Simulation summary

r2SCAN ΔSCF on r2SCAN+rVV10 geometries predicts that an F atom (in F4W; bonded to W; F-W 1.84 Å) of the adsorbed product of the step WF5* → WF4* + F* (earlier: WF6 dissociates at its bond to F) on clean m-HfO2(-111) (surface concentration Γ = 0.76 nm⁻²) (remark: its lab check passed, but had no case like this; the product may have lower forms) has a core-level F 1s binding energy (from the vacuum level of the adsorbate-free surface, calibrated to one measured line) of 691.09 eV.
PBEsol ΔSCF on r2SCAN+rVV10 geometries gives an F atom (bonded to C; one of 3 alike) of intact adsorbed CF3COOH on bare Ge(100), with buckled dimers (p(2×2)) (coverage 0.78 per nm²) a core-level F 1s binding energy (from the vacuum level of the adsorbate-free surface, calibrated to one measured line) of 692.31 eV.
PBEsol ΔSCF on r2SCAN+rVV10 geometries gives a surface F atom (bonded to Mo of the adsorbate; 0.4 Å above the adsorbate-free surface's top heavy atom) beside reacted MoO2Cl2 (turned into Cl2FMoO2 (with F from the slab, on F and Ti)) on fluorinated anatase TiO2 (101) with 5.2 terminal F per nm² plus 5.2 bridging F per nm² (surface concentration Γ = 0.86 nm⁻²) (remark: its lab check passed, but had no case like this; other products may be lower) a core-level F 1s binding energy (from the vacuum level of the adsorbate-free surface, calibrated to one measured line) of 691.03 eV.
r2SCAN ΔSCF on r2SCAN+rVV10 geometries gives an F atom (bonded to Mo; accepting an H bond from O; one of 4 alike) of intact adsorbed MoF6 on hydroxyl-covered hexagonal La2O3(0001) bearing 10.0 OH groups per square nanometer (surface concentration Γ = 0.83 nm⁻²) (remark: its lab check passed, but had no case like this; one of several forms of this termination; the surface is metastable, as it has a lower form; a bond of the surface opens; a little less sure, as it converged slowly) a core-level F 1s binding energy (from the vacuum level of the adsorbate-free surface, calibrated to one measured line) of 688.51 eV.